Task: estimate the r²SCAN result for ZnSc8Ti9N18 (space group R-3m).
Answer: width of the transparency window above the lowest plasmon 0.00 eV, energy width of the hyperbolic regime 0.00 eV, metric chroma (C*) 6, lightness index L* 51, a* (CIE 1976 L*a*b*) -2 and b* -6

Task: estimate the r2SCAN+rVV10, for the best-conducting or the mean polarisation result for Sr3MgO (space group Pm-3m) (remark: above a zero of ε1 at 1.54 eV that is too damped to count).
Answer: lowest plasmon energy for the most conductive or the average polarisation 4.23 eV

Task: estimate the r2SCAN+rVV10 result for Li2B (space group R3m).
Answer: bulk modulus 31 GPa

Task: estimate the r2SCAN+rVV10 result for InSbSi2Te6 (space group R3) (temperature: 300).
Answer: largest principal value of the r2SCAN BTE lattice thermal conductivity tensor at 300 K 2.23 W/m·K, κ_L (avg., isotopically pure, 300 K, r2SCAN-BTE) 1.74 W/m·K, four-phonon scattering fraction for heat-carrying modes at 300 K from the Boltzmann transport equation with r2SCAN 5.0 %, phonon mean free path at 50% cumulative lattice thermal conductivity at 300 K (BTE, r2SCAN) 45.5 nm, a-axis lattice thermal conductivity at 300 K (r2SCAN, phonon BTE) 2.23 W/m·K and BTE-calculated b-direction phonon thermal conductivity κ_ph at 300 K in r2SCAN 2.23 W/m·K

Task: estimate the PBEsol result for NiCuAl3 (space group Cmcm).
Answer: lowest principal resistivity ρ_min at 300 K (phonon scattering only) 6.54 μΩ cm, electrical resistivity anisotropy ratio (max/min) 1.28, phonon-limited electrical resistivity at 77 K from the Ziman formula 0.76 μΩ cm, temperature coefficient of resistivity (TCR) due to electron-phonon scattering at 300 K 0.396 % per K, electron mean free time in the Drude model at 300 K 23.0 fs and ħω_p (PBEsol) 5.43 eV

Task: estimate the G0W0@r2SCAN (with r2SCAN's spin-orbit coupling added) result for ScI3 (space group R-3c).
Answer: computed direct bandgap E_g,dir (G0W0 with SOC) 2.93 eV and computed ΔE_g (direct minus fundamental, SOC-corrected G0W0) 0.00 eV

Q: What does HSE06 give for MoO2 (space group Fm-3m) (temperature: 300)?
A: The four-phonon contribution to the total scattering rate of heat-carrying phonons at 300 K (HSE06) is 2 % and the phonon mean free path at which the normalized cumulative κ_L reaches 0.5 (BTE with HSE06, T = 300 K) is 66.3 nm.

Q: What does the study of a defect (r2SCAN+rVV10, against HSE06's band edges) give for the point defect Pb_Bi in Bi2SeS2 (space group R-3m)?
A: The formation energy of the defect with the Fermi level at mid-gap, under growth conditions that favour it is 0.29 eV.

Q: What does r²SCAN give for the (011) surface of BaAg8 (space group Imm2)?
A: The E_surf is 0.76 J m-2.

Task: estimate the HSE06 result for Cd4Te3S (space group R3m) (carriers: both).
Answer: HSE06 conduction-band effective mass in the light-mass direction 0.12 mₑ, HSE06 electron effective mass along the heaviest direction 0.14 mₑ, assured conduction-band density of states effective mass at the HSE06 level 0.13 mₑ, electron Fermi-surface complexity factor calculated with the HSE06 hybrid functional 0.9, assured Fermi surface complexity factor for electrons from HSE06 0.9 and smallest HSE06 direct gap between the first and second conduction bands near the band edge 1.41 eV

Task: estimate the r2SCAN+rVV10 result for the (102) surface of K2Mg4Bi2TeSe (space group P21).
Answer: ionisation energy 4.02 eV

Task: estimate the r²SCAN result for BaLa4Si3O13 (space group P-3).
Answer: total magnetic moment per atom 0.00 μ_B/atom

Q: What does r²SCAN give for Al3SiCN3 (space group P3m1)?
A: The bulk modulus is 213 GPa.

Task: estimate the PBEsol result for TiFe8Ru2Si9 (space group R-3m).
Answer: G 128 GPa and E-modulus 331 GPa

Q: What does r²SCAN give for CaMg2N2 (space group P-3m1) (temperature: 300)?
A: The c-axis κ_lat at 300 K from first-principles Boltzmann transport (r²SCAN) is 13.29 W/m·K.

Q: What does r²SCAN give for the (001) surface of Ra2Pb (space group Pnma)?
A: The E_surf is 0.39 J m-2.